{"formula": "Os₂BaRb₂O₇", "sg": "I4/mmm", "xc": "r²SCAN shifted to the HSE06 gap", "n(E ⊥ c) at 589 nm": 3.26, "refractive index n in the crystallographic c direction at λ = 589 nm": 2.63}
{"formula": "Mn₄P₃O₁₂", "sg": "P-1", "xc": "r²SCAN+U shifted to the HSE06 gap", "n(589 nm) at 12° from c": 1.84, "refractive index at 589 nm in a direction 44° from the b axis": 1.73, "refractive index at 589 nm in a direction 45° from the a axis": 2.43}
{"formula": "TlWH2Cl8", "sg": "P-1", "xc": "r²SCAN+U+rVV10 shifted to the HSE06 gap", "refractive index at 589 nm in a direction 19° from the a axis": 2.17, "n(589 nm) at 9° from c": 2.33, "refractive index at 589 nm in a direction 35° from the b axis": 2.43}
{"formula": "C₁₀H₆Br₄Cl₂CuN₂", "sg": "C2/c", "xc": "r²SCAN+rVV10 shifted to the HSE06 gap", "refractive index at 589 nm in a direction 14° from the a axis": 1.77, "refractive index along the b axis at 589 nm": 1.94, "n(589 nm) at 16° from c": 1.96}
{"formula": "MgAs₂O₆", "sg": "P6₃/mcm", "xc": "r²SCAN shifted to the HSE06 gap", "n(E ⊥ c) at 589 nm": 1.86, "refractive index n in the crystallographic c direction at λ = 589 nm": 1.79}
{"formula": "Zr₂HfSe₆", "sg": "P-31m", "xc": "r²SCAN+rVV10 shifted to the HSE06 gap", "n(E ⊥ c) at 589 nm": 4.87, "refractive index n in the crystallographic c direction at λ = 589 nm": 3.90}
{"formula": "TaPbRbS₄", "sg": "P2₁/m", "xc": "r²SCAN shifted to the HSE06 gap with spin–orbit coupling", "refractive index at 589 nm for light polarized nearly perpendicular to the ab plane": 2.46, "refractive index along the b axis at 589 nm": 2.52, "refractive index at 589 nm in a direction 3° from the a axis": 2.68}
{"formula": "BaCeAg2Br8", "sg": "P-1", "xc": "r²SCAN+rVV10 shifted to the HSE06 gap", "refractive index at 589 nm in a direction 57° from the a axis": 1.56, "refractive index at 589 nm in a direction 21° from the b axis": 2.06, "refractive index at 589 nm in a direction 42° from the a axis": 2.23}
{"formula": "C₁₁H₁₆N₂O₂SiW", "sg": "P-1", "xc": "r²SCAN+rVV10 shifted to the HSE06 gap", "n(589 nm) at 42° from c": 1.86, "refractive index at 589 nm in a direction 10° from the b axis": 1.91, "refractive index at 589 nm in a direction 41° from the a axis": 2.27}
{"formula": "MgV4O10", "sg": "P-1", "xc": "r²SCAN+U shifted to the HSE06 gap", "refractive index at 589 nm in a direction 45° from the b axis": 1.95, "RI at 589 nm (other vibration direction at 45° to the b-axis)": 2.05, "n(589 nm) at 36° from c": 2.23}
{"formula": "C6H8ClNO3", "sg": "P21/c", "xc": "r²SCAN+rVV10 shifted to the HSE06 gap", "refractive index at 589 nm in a direction 48° from the a axis": 1.67, "refractive index along the b axis at 589 nm": 1.69, "n(589 nm) at 28° from c": 1.85}
{"formula": "CrF₂", "sg": "P2₁/c", "xc": "r²SCAN+U shifted to the HSE06 gap", "refractive index at 589 nm for light polarized nearly perpendicular to the ab plane": 1.58, "refractive index along the b axis at 589 nm": 1.58, "refractive index at 589 nm in a direction 10° from the a axis": 1.59, "experiment": "refractive index = 1.511 (at 589 nm, middle principal value)"}